Simulation summary

* monoclinic ordered Mg₀.₂₅Cd₀.₂₅Zn₀.₅Se (No. 8), (010) surface plane, 8.2 Å thick layer: HISS IP 6.79 eV
* L12 Pd₃Fe, Rh_{Fe}, substituted fraction x = 1/8: HSE12s (remark: doubtful) total spin moment per cell 34.68 μ_B